Simulation summary

With WC, we obtain for ZnAgMn6N2 [P4/mmm, tetragonal] (ε_[110] = +3%, uniaxial) a DOS within ~0.2 eV of EF of 0.828 states/eV per atom, a degree of spin polarisation around EF of -19.44 % and a maximum local spin moment of 2.727 μ_B.

Calculations on ordered Ga0.5Al0.5 [R-3m, rhombohedral] (ε_biax = -3% in the (10-10) plane) with DFT (LDA) yield a DOS within ~0.2 eV of EF of 0.359 states/eV per atom and a ⟨σ∥⟩ (tension positive) of -1.079 GPa.